{"compound": "C", "space_group": "Fd-3m", "system": "Ga on C's site, charge +1, spin 1, about C3v symmetry, nucleus: C with 4 C at 1.53 to 1.54 Å, 3.73 Å from the atom with the most spin, mean of 6 alike", "method": "DD-PBE0 on HSE06 geometries", "remark": "probably depends on the cell's size", "carbon-13 contact hyperfine coupling [MHz]": 1.11, "axial component b of the carbon-13 hyperfine tensor (A∥ = a + 2b) [MHz]": 0.93, "Voronoi spin population of the atom [electrons]": 0.011}